Computed values

compound  case  method  remark  energy of segregation from the most favorable bulk Mo site (negative for exothermic segregation) [eV]
bcc Mo bicrystal containing interstitial F at an asymmetric Σ75 boundary, (3 4̄ 0)∥(2 1̄1 10), misoriented by 52.2°  rank 3 among 129 sites, lowest MLIP energy first, solute density 0.67 nm⁻²  RPBE  not checked against measurements  -2.57